Simulation summary

rev-vdW-DF2 predicts that SnWS₂Se₂ (space group P6̄m2, hexagonal) has a DOS at the Fermi level of 0.322 states/eV per atom.
PBE predicts that C15 TiCo₂ (space group Fd3̄m, cubic) has a DOS at the Fermi level of 1.438 states/eV per atom.
LDA predicts that CdAuSb (space group P4/nmm) (at 1 GPa) has a DOS at the Fermi level of 0.274 states/eV per atom.
BLYP predicts that SrSc₂NbO₆ (space group R32, rhombohedral) (at 4.5 GPa) has a DOS at the Fermi level of 0.625 states/eV per atom.
PBE gives ordered Ta₀.₇₅Nb₀.₂₅C (space group Pm3̄m, cubic) a DOS at the Fermi level of 0.351 states/eV per atom.
RPBE gives Li₂PdIn (space group F4̄3m, cubic) (+2% uniaxial strain along [111], other dimensions held) a DOS at the Fermi level of 0.399 states/eV per atom, a Fermi-surface average of vF of 8.492 10⁵ m/s, a total energy per atom referenced to zero strain of 2.402 meV atom⁻¹ and a σ (uniaxial, tension positive) of 1.909 GPa.
r2SCAN predicts that FeNbSe₄ (space group Cm, monoclinic) (-1% biaxial strain in the (100) plane) has a DOS at the Fermi level of 0.242 states/eV per atom.
PBE gives TiNi (space group P4/nmm, tetragonal) a DOS at the Fermi level of 1.124 states/eV per atom and a Fermi-surface average of vF of 2.085 10⁵ m/s.
PBE predicts that Ni2PAs (space group C2/m) (at 8 GPa) has a DOS at the Fermi level of 0.416 states/eV per atom.
LDA (VWN) predicts that HgPb2Sn (space group Cm) (at 4.5 GPa) has a DOS at the Fermi level of 0.466 states/eV per atom and a Fermi-surface average of vF of 10.90 10⁵ m/s.
rVV10 gives Ge₂Ga₂Te₅ (space group P3̄m1, trigonal) (at 3 GPa) a DOS at the Fermi level of 0.399 states/eV per atom.
PBE gives ordered In₀.₅Ga₀.₅As₀.₅Sb₀.₅ (space group R3m, rhombohedral) (+1% biaxial strain in the (10-10) plane) a DOS at the Fermi level of 0.100 states/eV per atom.
PBEsol predicts that rock salt HfN has a DOS at the Fermi level of 0.305 states/eV per atom and a Fermi-surface average of vF of 10.97 10⁵ m/s.
RPBE gives VB (space group Fm-3m) a DOS at the Fermi level of 0.275 states/eV per atom and a Fermi-surface average of vF of 4.097 10⁵ m/s.
SCAN gives Pb2CGe (space group R3m) (+3.6% shear strain between [0001] and [1-100]) a DOS at the Fermi level of 0.234 states/eV per atom.
PBE predicts that Zr₄In₂BO (space group P3̄m1, trigonal) has a DOS at the Fermi level of 0.444 states/eV per atom.
PBE gives Ca₂TiCrO₆ (space group P4/mmm, tetragonal) a DOS at the Fermi level of 0.322 states/eV per atom, a spin polarisation in the vicinity of the Fermi level of 99.67 % and a maximum spin magnetic moment on a single atom of 1.799 μB.
PBEsol gives Ta₄C₃N (space group Fmm2, orthorhombic) (+2.25% shear strain between [100] and [010]) a DOS at the Fermi level of 0.615 states/eV per atom, a total energy per atom referenced to zero strain of 2.346 meV atom⁻¹ and a tangential stress of 2.995 GPa.
r2SCAN gives face-centered cubic Au a DOS at the Fermi level of 0.273 states/eV per atom, a Fermi-surface average of vF of 14.21 10⁵ m/s, a G_Hill of 18.75 GPa, a VRH-averaged elastic modulus E of 54.09 GPa, a c11 of 170.7 GPa and a c12 of 148.3 GPa. In the lab, it shows a shear modulus of 28 GPa (hard), a Young's modulus of 77 GPa (293 K), a C11 of 191 GPa (cubic, 298 K) and a C12 of 157 GPa (fcc, single crystal, 298 K).
revPBE+D3(BJ) gives Al₂PBi (space group R3̄m, rhombohedral) (on the lattice of Al2PSb) a DOS at the Fermi level of 0.368 states/eV per atom and a Fermi-surface average of vF of 10.39 10⁵ m/s.
PBEsol predicts that CuZnTlSb₂ (space group Pmmm, orthorhombic) (remark: doubtful) has a DOS at the Fermi level of 0.494 states/eV per atom.
PBEsol gives ScCd₄ (space group I4/m, tetragonal) (-3% uniaxial strain along [001]) a DOS at the Fermi level of 0.571 states/eV per atom, a total energy per atom referenced to zero strain of 4.836 meV atom⁻¹ and a σ (uniaxial, tension positive) of -2.220 GPa.
LDA predicts that Ge2InGaTe5 (space group P3m1) (at 1 GPa) has a DOS at the Fermi level of 0.374 states/eV per atom.
AM05 predicts that Zr₅CN₄ (space group I4/m, tetragonal) has a DOS at the Fermi level of 0.262 states/eV per atom.
PBE gives Al4C2Ge (space group R3m) (at 3 GPa) (remark: doubtful: the k-mesh, or the interpolation on it, may be too coarse) a DOS at the Fermi level of 0.251 states/eV per atom.
PBE predicts that PtNiGe₂ (space group Pmn2₁, orthorhombic) (+2% uniaxial strain along [001]) has a DOS at the Fermi level of 0.359 states/eV per atom, a total energy per atom referenced to zero strain of 1.971 meV atom⁻¹ and a σ (uniaxial, tension positive) of 2.092 GPa.
LDA gives GeSb (space group P6₃/mmc, hexagonal) a DOS at the Fermi level of 0.414 states/eV per atom and a Fermi-surface average of vF of 8.754 10⁵ m/s.
r2SCAN+SOC gives ordered Hf₀.₅Ti₀.₅Si (space group P2₁/m, monoclinic) a DOS at the Fermi level of 0.205 states/eV per atom.
PBE gives Pd₂Ag₃Cu₂Ga (space group Pmmm, orthorhombic) (on the lattice of Ni2Ag3Cu2Ga) a DOS at the Fermi level of 0.217 states/eV per atom.
r2SCAN gives Pb₂TiVSe₆ (space group Pmm2, orthorhombic) a DOS at the Fermi level of 0.126 states/eV per atom, a spin polarisation in the vicinity of the Fermi level of 51.02 % and a maximum spin magnetic moment on a single atom of 1.126 μB.
LDA predicts that ordered PtCuIn₀.₅Al₀.₅ (space group P6̄m2, hexagonal) has a DOS at the Fermi level of 0.298 states/eV per atom.
LDA gives CSi₂ (space group C2/m, monoclinic) a DOS at the Fermi level of 0.194 states/eV per atom.